Compound, Space group, Method, Bulk modulus B_0 [GPa]
cubic Hf3ZrO, "Pm-3m, #221", LDA, 155
cubic CaLaAgCu, "F-43m, #216", PET-OMAD-S (machine-learned potential), 50
tetragonal ordered CsNaS0.5Te0.5, "P4mm, #99", PBEsol, 19
tetragonal SrCo2In2, "I4/mmm, #139", r²SCAN, 82
rhombohedral CsRbPdH2, "R3m, #160", PBEsol, 13
KBaV2O6, Fm-3m, PET-OMat-S (machine-learned potential), 159
monoclinic ordered Sn0.5Ge0.5S2, "P21, #4", PET-MAD-S 1.6 (machine-learned potential), 18
hexagonal LuCuO2, "P63/mmc, #194", optB88-vdW, 122